First-principles data

1. the reaction Si3H8* + I* → SiH3SiH2SiH2* + HI* on Si-terminated TaSi2(10-12) precovered with 6.5 I per nm², 1.53 nm² cell: harmonic transition-state theory on optB88-vdW//rev-vdW-DF2 (remark: the same calculation in rev-vdW-DF2 missed its lab check on clean surfaces' barriers; the surface itself rearranges; an adsorbed state may be short-lived; the barrier may be too high, as the path starts above the reactants' lowest state; the layer rearranges into a higher form than its reference, and a lower one may exist; the search may have missed a lower arrangement of the layer; a lower path, on which other bonds change too, may exist) log10 kb (s⁻¹ per site, unit coverages) at 300 °C -0.2
2. elementary step *RhCl(PF3)2 + *BH2 → *Rh(PF3)2 + *BH2Cl on the Rh(211) surface: harmonic transition-state theory on optB88-vdW//rev-vdW-DF2 (remark: the same calculation in rev-vdW-DF2 missed its lab check on barriers; the barrier may be far too high, as the path may not begin at the reactant's lowest pose; the path may not begin at the reactant's pose; no saddle, as the path falls straight to the products) log10 kb (s⁻¹ per site, unit coverages) at 300 °C 7.0
3. Langmuir–Hinshelwood step Al(N(CH3)2)3* + Ti(CH3)Cl3* → Al(N(CH3)2)3Cl* + Ti(CH3)Cl2* on the Al-terminated Al3Ti(110) slab: harmonic transition-state theory on r2SCAN+rVV10//rev-vdW-DF2 (remark: the same calculation in rev-vdW-DF2 missed its lab check on barriers; may include the slab's own magnetism) log10 kb (s⁻¹ per site, unit coverages) at 300 °C 5.5
4. SiH4* + F* → SiH3* + HF* over Ir(211) at an F precoverage of 12.8 per nm², simulation cell of 1.09 nm² in the surface plane: harmonic transition-state theory on rev-vdW-DF2 (remark: this method missed its lab check on clean surfaces' barriers; the layer rearranges into a higher form than its reference, and a lower one may exist; an adsorbed state may be short-lived; a pose with a barely broken bond is lower; the products may have a lower form, or attract) log10 kb (s⁻¹ per site, unit coverages) at 300 °C -0.3
5. NiCl2(ads) → NiCl(ads) + Cl(ads) on NiSi2(111) (Si termination, I precoverage 6.1 nm⁻²), simulation cell of 1.15 nm² in the surface plane: harmonic transition-state theory on rev-vdW-DF2 (remark: this method missed its lab check on clean surfaces' barriers; an adsorbed state may be short-lived; further bonds break past the saddle) log10 kb (s⁻¹ per site, unit coverages) at 300 °C 9.1
6. decomposition of MoBr2* to MoBr* + Br* over silicon-terminated tetragonal MoSi2(112) with preadsorbed oxygen (12.1 atoms/nm²), simulation cell of 1.24 nm² in the surface plane: harmonic transition-state theory on optB88-vdW//rev-vdW-DF2 (remark: the same calculation in rev-vdW-DF2 missed its lab check on clean surfaces' barriers; the surface itself rearranges; the layer rearranges into a higher form than its reference, and a lower one may exist; the layer has a lower arrangement that the search missed; the saddle has no imaginary mode on a rigid slab; may include a further rebuilding of the surface) log10 kb (s⁻¹ per site, unit coverages) at 300 °C 4.0
7. reaction Mo((CH3)3CNH)((CH3)3CN)N* + H* → Mo((CH3)3CN)N* + (CH3)3CNH2* on Mo/N-terminated β-Mo2N(001): harmonic transition-state theory on rev-vdW-DF2 (remark: this method missed its lab check on barriers; the program warned about an electronic state; the barrier may be far too high, as the path may not begin at the reactant's lowest pose; only an estimate, as no saddle converged) log10 kb (s⁻¹ per site, unit coverages) at 300 °C 5.8
8. reaction Ni(tmeda)(C2H4)Cl* → Ni(tmeda)Cl* + C2H4* on Al-terminated NiAl(100), tmeda: tetramethylethylenediamine: harmonic transition-state theory on optB88-vdW//rev-vdW-DF2 (remark: the same calculation in rev-vdW-DF2 missed its lab check on barriers; an earlier saddle may be higher; further bonds break past the saddle) log10 kb (s⁻¹ per site, unit coverages) at 300 °C -3.6
9. the reaction HCHO* → HCO* + H* on Ru(0001) precovered with 2.9 CH2CHCH2 per nm², 1.02 nm² cell: harmonic transition-state theory on rev-vdW-DF2 (remark: this method missed its lab check on clean surfaces' barriers; an adsorbed state may be short-lived) log10 kb (s⁻¹ per site, unit coverages) at 300 °C 8.1
10. Si3H8* → SiH3SiH2* + SiH3* on the (100) face of CoSi, Co/Si-terminated, with 1.9 Cp nm⁻² preadsorbed, simulation cell of 1.56 nm² in the surface plane: harmonic transition-state theory on rev-vdW-DF2 (remark: this method missed its lab check on clean surfaces' barriers) log10 kb (s⁻¹ per site, unit coverages) at 300 °C 2.6, log10 γ (reaction probability per gas-phase collision with the surface, no blocking by the layer, 300 °C) 0.0
11. the reaction SiH3SiH2* → SiH3* + SiH2* on Si-terminated HfSi(210) (axes b < c < a): harmonic transition-state theory on rev-vdW-DF2 (remark: this method missed its lab check on barriers) log10 kb (s⁻¹ per site, unit coverages) at 300 °C 7.5
12. reaction TiCpCl3* + Si* → TiCpCl2* + SiCl* on Si/Ti-terminated Ti5Si3(0001): harmonic transition-state theory on r2SCAN+rVV10//rev-vdW-DF2 (remark: the same calculation in rev-vdW-DF2 missed its lab check on barriers; run without spin, with rev-vdW-DF2's change with spin added; the program warned about an electronic state; an adsorbate's ring lies on the surface, and has nearly left its metal) log10 kb (s⁻¹ per site, unit coverages) at 300 °C -11.5
13. the reaction Ni(CO)3* → Ni(CO)2* + CO* on Al-terminated Ni2Al3(10-11): harmonic transition-state theory on RPBE//rev-vdW-DF2 log10 kb (s⁻¹ per site, unit coverages) at 300 °C 4.7
14. bond scission of adsorbed Al(CH3)F that gives Al(CH3)* and F* on platinum (111): harmonic transition-state theory on RPBE//rev-vdW-DF2 log10 kb (s⁻¹ per site, unit coverages) at 300 °C 11.5
15. reaction SiH3CH3* → CH3* + SiH3* on Ru/Si-terminated CsCl-type RuSi(110) precovered with 2.1 tmm per nm², 0.97 nm² cell, tmm: trimethylenemethane: harmonic transition-state theory on optB88-vdW//rev-vdW-DF2 (remark: the same calculation in rev-vdW-DF2 missed its lab check on clean surfaces' barriers; the surface itself rearranges) log10 kb (s⁻¹ per site, unit coverages) at 300 °C -3.5, log10 γ (reaction probability per gas-phase collision with the surface, no blocking by the layer, 300 °C) -10.6
16. Ru(cyclo[CCHCHCHCH])* → Ru* + cyclo[CCHCHCHCH]* on Al/Ru-terminated RuAl(110): harmonic transition-state theory on rev-vdW-DF2 (remark: this method missed its lab check on barriers; no saddle, and the path may rise further) log10 kb (s⁻¹ per site, unit coverages) at 300 °C 7.5